CdCu₂GeSe₃Te (Cm), (0 0 1)-oriented surface by r²SCAN+rVV10 → surface energy 0.44 J m-2
Mg₃MnRh₄ (Pmmm) by r²SCAN → largest atomic magnetic moment 3.75 μB, magnetic polarization J 0.00 T, magnitude of the spin polarisation of the Fermi-level density of states 0.00 %, energy of the lowest non-ferromagnetic order relative to the ferromagnetic state -11 meV per magnetic atom
BeHg₄S₅ (I-4) by r²SCAN → atomic volume 23.1 Å³/atom
CsLaS₂ (R-3m) by r²SCAN → lattice thermal conductivity along the most conductive direction at 300 K (BTE, r2SCAN) 3.16 W/mK
Al₂BaTe₄ (P4/nbm), (3 1 0)-oriented surface by r²SCAN+rVV10 → surface energy 0.41 J m-2
CeCr₄Mn₃O₁₂ (Im-3) by r²SCAN+U → atomic volume 10.2 Å³/atom
BiSbSe₂Te (R3m) by r²SCAN+rVV10 → minimum optical vibrational frequency 41 cm-1, frequency of the highest optical mode at the Γ point (LO–TO splitting included) 188 cm-1
SrB₂O₄ (strontium metaborate) (Pbcn) by r²SCAN+rVV10 → total magnetic moment per atom 0.00 μ_B/atom